Computed values

- Cu self-diffusion along the Σ7 (321)[-111] symmetric tilt grain boundary in fcc Cu: GGA-PBEsol (remark: the same calculation in r2SCAN missed its lab check) Em^vac along [-111] for Cu 0.59 eV, Em^vac along [1-45] for Cu 0.59 eV, migration energy of the Cu self-interstitial atom (SIA) in the [-111] direction 0.79 eV, migration energy of the Cu self-interstitial atom (SIA) in the [1-45] direction 0.88 eV
- Cu self-diffusion along the coincidence interface of Cu(111) with Ti(0001), matched at 4:3 surface cells, rotated by 30°, Ti strained by -0.6% and -0.6%: GGA-PBEsol (remark: the same calculation in r2SCAN missed its lab check; an idealized interface; metastable, as the host can rebuild around the defect) Em^vac along [-101] for Cu 0.21 eV, Em^vac along [1-21] for Cu 0.21 eV
- Cu self-diffusion along the coincidence interface of Cu(111) with N-terminated TiN(111), matched at 4:3 surface cells, rotated by 30°, TiN strained by -2.4% and -2.4%: GGA-PBEsol (remark: the same calculation in r2SCAN missed its lab check; an idealized interface; may depend on the cell's width) Em^vac along [-101] for Cu 0.56 eV, Em^vac along [1-21] for Cu 0.56 eV, migration energy of the Cu self-interstitial atom (SIA) in the [-101] direction 0.01 eV, migration energy of the Cu self-interstitial atom (SIA) in the [1-21] direction 0.01 eV
- Cu self-diffusion along the coincidence interface of Cu(111) with O-terminated α-quartz SiO2(0001), matched at 4:1 surface cells, rotated by 0°, SiO2 strained by 2.8% and 2.8%: r²SCAN (remark: this method missed its lab check; an idealized interface) Em^vac along [-101] for Cu 0.89 eV, Em^vac along [1-21] for Cu 0.89 eV
- Cu self-diffusion along the coincidence interface of Cu(111) with Al-terminated α-Al2O3(0001), matched at 13:4 surface cells, rotated by 13.9°, Al2O3 strained by -4.2% and -4.2%: r²SCAN (remark: this method missed its lab check; an idealized interface; the cell's two interfaces act on each other across the thin layer) Em^vac along [-101] for Cu 1.14 eV, Em^vac along [1-21] for Cu 1.14 eV
- Cu self-diffusion along the coincidence interface of Cu(111) with Si-terminated 3C-SiC(111), matched at 13:9 surface cells, rotated by 13.9°, SiC strained by -1.4% and -1.4%: GGA-PBEsol (remark: the same calculation in r2SCAN missed its lab check; an idealized interface) Em^vac along [-101] for Cu 0.67 eV, Em^vac along [1-21] for Cu 0.67 eV, migration energy of the Cu self-interstitial atom (SIA) in the [-101] direction 0.67 eV, migration energy of the Cu self-interstitial atom (SIA) in the [1-21] direction 0.67 eV